Computed values

The band of the O-H stretch of hydrogen-bonded OH bonded to two Hf (the lower in wavenumber of 2 such; one mode per cell) on a-HfO$_2$ (6.7 OH/nm²) (1.2 nm² cell) was studied in PBEsol (remark: one small patch, and a learned potential made the glass), where its ⟨d⟩ of the stretching bonds equals 1.052 Å. An H atom (of a hydroxyl; nearest O at 1.017 and 1.51 Å; its O has Zn at 1.94 Å (which has 5 O), In at 2.11 Å (5 O)) at interstitial H (charge +1; as a hydroxyl; nearest metals Zn at 2.3 Å, In at 2.4 Å, Ga at 2.5 Å, Zn at 2.7 Å and In at 3.0 Å) in a-In–Ga–Zn–O with cation ratio In:Ga:Zn = 4:2:3 was studied in r2SCAN (remark: such values missed their lab check, which had only other elements; a learned potential made the glass; includes a lasting rearrangement of the glass), where its quadrupolar coupling C_Q(²H) equals 0.152 MHz and its EFG asymmetry parameter η equals 0.15.